First-principles data

Task: estimate the LAK on r2SCAN geometries result for a Ga atom (bonded to 4 O; 3.76 Å from the defect) at an O vacancy holding one H (charge -1; as H on metal; the missing O was bonded to 3 Ga; nearest metals Ga at 1.8 Å, Ga at 1.8 Å, Ga at 1.9 Å, Zn at 3.6 Å and Ga at 3.6 Å) in a-GaZnO (Ga:Zn = 5:1) (remark: such values missed their lab check; a learned potential made the glass; metals trap two of the electrons).
Answer: ⁷¹Ga quadrupolar coupling constant C_Q 19.6 MHz

Q: What does LAK on r2SCAN geometries give for a Ga atom (bonded to 5 O; 3.92 Å from the defect) at an O vacancy (charge +2; the missing O was bonded to 1 In and 2 Ga; nearest metals Ga at 2.1 Å, Ga at 2.4 Å, In at 2.5 Å, Ga at 3.6 Å and Ga at 3.6 Å) in a-InGaO (In:Ga = 1:5) (remark: such values missed their lab check; a learned potential made the glass; includes a lasting rearrangement of the glass; the sign means little, as η is near 1)?
A: The ⁷¹Ga quadrupolar coupling constant C_Q is 13.0 MHz.

Q: What does r2SCAN give for a Ga atom (bonded to 4 O; 3.08 Å from the defect) at an O vacancy holding two H (charge 0; as two H on metals; the missing O was bonded to 2 Ga and 2 Zn; nearest metals Zn at 1.7 Å, Ga at 2.0 Å, Ga at 2.2 Å, Zn at 2.4 Å and Zn at 3.5 Å) in a-GaZnO (Ga:Zn = 2:1) (remark: such values missed their lab check; a learned potential made the glass)?
A: The ⁷¹Ga quadrupolar coupling constant C_Q is -9.4 MHz and the electric-field-gradient (EFG) asymmetry η is 0.76.